First-principles data

Formula; Symmetry; System; Method; Remark; Result; experimental value
L11 NiCu; -; (11-20)-oriented surface, 6.2 Å slab; DFT (PBEsol); doubtful; "electron spin polarization in an energy window around E_F -47.29 %; largest atomic spin magnetic moment 0.443 μB"; -
Cu3Au-type MnPt3; -; (111)-oriented surface, 4.5 Å slab; LDA (VWN); -; "electron spin polarization in an energy window around E_F 2.29 %; largest atomic spin magnetic moment 3.955 μB"; -
awaruite (Ni3Fe); -; -; DFT (PBE); -; "electron spin polarization in an energy window around E_F -59.67 %; largest atomic spin magnetic moment 2.914 μB"; ordered moment = 2.99 μB (Cu3Au type, for Fe, ordered state)
half-Heusler NiMnSb; F-43m; Cu substituting for Ni, 25% Cu; DFT (r2SCAN); doubtful: the average over energy may be far from the value at the Fermi level itself, and can even change the other way; electron spin polarization in an energy window around E_F 69.86 %; -